DFT results

Calculations on titanium molybdenum nitride (Ti₇MoN₈) [Fm-3m] with r2SCAN yield a modulus of rigidity of 191 GPa, a Young's modulus of 474 GPa, a Poisson ratio of 0.24, a mass density of 5.91 g/cm3, a bulk modulus of 305 GPa and a universal elastic anisotropy (AU) of 0.22. With r2SCAN, we obtain for Al₃PdRhNiZr₃ [P-6] a modulus of rigidity of 64.3 GPa, a Young's modulus of 169 GPa, a Poisson ratio of 0.31, a mass density of 6.80 g/cm3, a bulk modulus of 151 GPa and a universal elastic anisotropy (AU) of 0.90. With r2SCAN, we obtain for Y3SiSe2 [Immm] a modulus of rigidity of 51.4 GPa, a Young's modulus of 126 GPa, a Poisson ratio of 0.23, a mass density of 5.12 g/cm3, a bulk modulus of 76.2 GPa and a universal elastic anisotropy (AU) of 0.66. Calculations on rubidium hafnium hydride (Rb₂HfH₆) [Ama2] with r2SCAN yield a modulus of rigidity of 18.1 GPa, a Young's modulus of 46.2 GPa, a Poisson ratio of 0.28, a mass density of 4.61 g/cm3, a bulk modulus of 33.9 GPa and a universal elastic anisotropy (AU) of 1.9. Calculations on C₃H₅CdNO₂S [P2₁2₁2₁] with r²SCAN+rVV10 yield a modulus of rigidity of 18.7 GPa, a Young's modulus of 48.0 GPa, a Poisson ratio of 0.28, a mass density of 3.07 g/cm3, a bulk modulus of 35.4 GPa and a universal elastic anisotropy (AU) of 0.39. Calculations on V₂CsSbO₈ [P2₁/c] with r2SCAN yield a modulus of rigidity of 16.5 GPa, a Young's modulus of 40.9 GPa, a Poisson ratio of 0.24, a mass density of 4.08 g/cm3, a bulk modulus of 21.4 GPa and a universal elastic anisotropy (AU) of 2.3. With r2SCAN, we obtain for KNH₂SO₃ [Pbcm] a modulus of rigidity of 12.5 GPa, a Young's modulus of 32.2 GPa, a Poisson ratio of 0.29, a mass density of 2.23 g/cm3, a bulk modulus of 25.4 GPa and a universal elastic anisotropy (AU) of 0.47. Calculations on SrH₄S₃O₁₂ [P-1] with r²SCAN+rVV10 yield a modulus of rigidity of 16.5 GPa, a Young's modulus of 40.4 GPa, a Poisson ratio of 0.22, a mass density of 2.71 g/cm3, a bulk modulus of 21.4 GPa and a universal elastic anisotropy (AU) of 2.2. Calculations on intermetallic Sr₅Zn₅Ga₂ [C2/m] with r2SCAN yield a modulus of rigidity of 13.7 GPa, a Young's modulus of 35.5 GPa, a Poisson ratio of 0.29, a mass density of 4.41 g/cm3, a bulk modulus of 27.2 GPa and a universal elastic anisotropy (AU) of 2.0. Calculations on AgB₃O₅ [Pna2₁] with r2SCAN yield a modulus of rigidity of 58.7 GPa, a Young's modulus of 153 GPa, a Poisson ratio of 0.30, a mass density of 4.39 g/cm3, a bulk modulus of 127 GPa and a universal elastic anisotropy (AU) of 0.60. Calculations on intermetallic Mg₃Rh₄In [R-3m] with r2SCAN yield a modulus of rigidity of 70.4 GPa, a Young's modulus of 181 GPa, a Poisson ratio of 0.28, a mass density of 8.18 g/cm3, a bulk modulus of 140 GPa and a universal elastic anisotropy (AU) of 0.24. With r2SCAN, we obtain for yttrium aluminum silicide (YAl₂Si₂) [P-3m1] a modulus of rigidity of 46.4 GPa, a Young's modulus of 117 GPa, a Poisson ratio of 0.26, a mass density of 3.30 g/cm3, a bulk modulus of 83.2 GPa and a universal elastic anisotropy (AU) of 0.57. With r2SCAN, we obtain for intermetallic Ba₅Rh₂ [C2/c] a modulus of rigidity of 7.0 GPa, a Young's modulus of 18.5 GPa, a Poisson ratio of 0.33, a mass density of 5.41 g/cm3, a bulk modulus of 17.6 GPa and a universal elastic anisotropy (AU) of 1.3. Calculations on intermetallic Y₄ScMg [P4/mmm] with r2SCAN yield a modulus of rigidity of 23.8 GPa, a Young's modulus of 60.0 GPa, a Poisson ratio of 0.26, a mass density of 3.88 g/cm3, a bulk modulus of 42.2 GPa and a universal elastic anisotropy (AU) of 2.4. With r2SCAN, we obtain for intermetallic V₆RhCu [Pm-3] a modulus of rigidity of 97.4 GPa, a Young's modulus of 254 GPa, a Poisson ratio of 0.30, a mass density of 7.50 g/cm3, a bulk modulus of 215 GPa and a universal elastic anisotropy (AU) of 0.36. With r²SCAN+rVV10, we obtain for CuH₁₀As₄O₁₆ [P-1] a modulus of rigidity of 21.8 GPa, a Young's modulus of 54.9 GPa, a Poisson ratio of 0.26, a mass density of 3.39 g/cm3, a bulk modulus of 34.9 GPa and a universal elastic anisotropy (AU) of 1.0.